PBEsol gives Al6 Nb1 Pt4 Ta1 [I4/mmm, no. 139] a c33 of 176.8 GPa, a c44 of 89.35 GPa, an isotropic Poisson ratio (VRH) of 0.350, an isotropic aggregate V_P of 4.657 km s⁻¹, a speed of sound (shear waves, polycrystal) of 2.235 km s⁻¹ and a θ_D from elastic constants of 302.8 K.
PBEsol gives Au1 Ba2 F1 O2 [R3̄m, no. 166] a c33 of 43.27 GPa, a c44 of 10.91 GPa, an isotropic Poisson ratio (VRH) of 0.393, an isotropic aggregate V_P of 3.078 km s⁻¹, a speed of sound (shear waves, polycrystal) of 1.293 km s⁻¹ and a θ_D from elastic constants of 155.8 K.
rVV10 predicts that Ni5 Sb1 Te2 [I4/mmm, no. 139] has a c33 of 66.68 GPa, a c44 of 28.58 GPa and an isotropic Poisson ratio (VRH) of 0.279.
HSE06 gives Al4 Co1 Pt2 [R3̄m, no. 166] a c33 of 291.2 GPa, a c44 of 88.91 GPa, an isotropic Poisson ratio (VRH) of 0.273, an isotropic aggregate V_P of 5.726 km s⁻¹, a speed of sound (shear waves, polycrystal) of 3.200 km s⁻¹ and a θ_D from elastic constants of 435.0 K.